Simulation summary

rhombohedral Ba3Be3As2PH3 (space group R3) was studied in GGA-PBEsol (remark: doubtful: two programs disagree under PBEsol), where its hole eff. mass (directional harmonic avg.) equals 2.259 m_0.
Within EV93, magnesium metasilicate post-perovskite (space group Cmcm) (remark: doubtful) is found to have a hole eff. mass (directional harmonic avg.) of 1.149 m_0.
Within mTASK, C4H10Se (space group P21) (at 3 GPa) is found to have a hole eff. mass (directional harmonic avg.) of 4.455 m_0.
Within r2SCAN meta-GGA, monoclinic NaAlSiO4 (space group C2) is found to have a hole eff. mass (directional harmonic avg.) of 7.927 m_0 and a ΔE relative to the I-4 ordered structure (100% unlike pairs) of 40.73 meV/atom.
Within GGA-PBEsol, WInO4 (space group P-3m1) (-3% biaxial strain in the (10-10) plane) (remark: doubtful) is found to have a hole eff. mass (directional harmonic avg.) of 2.250 m_0.
C8H6O4S2W (space group P-1) was studied in SOGGA, where its hole eff. mass (directional harmonic avg.) equals 3.735 m_0.
Within r2SCAN meta-GGA, beta-Zn2V2O7 (space group C2/m) (-1.5% biaxial strain in the (001) plane) (remark: doubtful) is found to have a hole eff. mass (directional harmonic avg.) of 2.704 m_0.
tetragonal Ca4Ti3O10 (space group I4/mmm) (at 5 GPa) was studied in r2SCAN meta-GGA, where its hole eff. mass (directional harmonic avg.) equals 1.271 m_0.
Within LAK, orthorhombic InAl2B2Sb4As (space group Imm2) is found to have a hole eff. mass (directional harmonic avg.) of 0.185 m_0.
Within r2SCAN meta-GGA, tetragonal Be8CoIrAl2 (space group P-4m2) (-1% uniaxial strain along [100]) is found to have a hole eff. mass (directional harmonic avg.) of 0.293 m_0, a strain-induced change in total energy of 1.185 meV/atom and a uniaxial stress (tension positive) of -4.133 GPa.
Within r2SCAN meta-GGA, cyclohexasulfur (elemental sulfur) (remark: doubtful) is found to have a hole eff. mass (directional harmonic avg.) of 2.935 m_0.
tetragonal BeAl2SiN4 (space group I-42m) was studied in MS1 (remark: doubtful), where its hole eff. mass (directional harmonic avg.) equals 0.719 m_0.
Within PBEsol+D3+SOC, fcc Kr (space group Fm-3m) is found to have a hole eff. mass (directional harmonic avg.) of 1.903 m_0.
Within HLE16, rhombohedral Ti3Si4C7 (space group R3m) (+2.4% biaxial strain in the (0001) plane, other dimensions held) is found to have a hole eff. mass (directional harmonic avg.) of 2.912 m_0.
trigonal Hf2ZrS5Se (space group P3m1) was studied in r2SCAN+D3(BJ), where its hole eff. mass (directional harmonic avg.) equals 0.334 m_0 and its median ħω of optical transitions equals 4.609 eV.
cubic YOH (space group F-43m) (on the lattice of LaOH) was studied in LDA (VWN), where its hole eff. mass (directional harmonic avg.) equals 1.785 m_0.
Within GGA-PBEsol, monoclinic Pb3O2Br2 (space group C2/m) is found to have a hole eff. mass (directional harmonic avg.) of 0.682 m_0.
Within r2SCAN+rVV10, monoclinic C18H19F2FeN6O3S2 (space group Cc) (remark: doubtful) is found to have a hole eff. mass (directional harmonic avg.) of 6.567 m_0.
trigonal HfSnS4 (space group P-3m1) was studied in rev-vdW-DF2 (remark: doubtful), where its hole eff. mass (directional harmonic avg.) equals 2.250 m_0.
β-trisilicon tetranitride (space group P6_3/m) (-0.8% uniaxial strain along [0001]) was studied in GGA-PBEsol, where its hole eff. mass (directional harmonic avg.) equals 1.028 m_0, its strain-induced change in total energy equals 1.156 meV/atom and its uniaxial stress (tension positive) equals -4.140 GPa.
orthorhombic Mg2Cd3S4Se (space group Imm2) was studied in GGA-PBEsol, where its hole eff. mass (directional harmonic avg.) equals 0.435 m_0.
Within HLE16, monoclinic C12H14N4O2 (space group P2_1/c) (at 6 GPa) (remark: doubtful) is found to have a hole eff. mass (directional harmonic avg.) of 7.598 m_0.
Li2InGaSSe3 (space group P1) was studied in GGA-PBEsol, where its hole eff. mass (directional harmonic avg.) equals 0.484 m_0.
orthorhombic Lu2O3 (lutetium sesquioxide) (space group Cmcm) was studied in GGA-PBEsol, where its hole eff. mass (directional harmonic avg.) equals 1.083 m_0.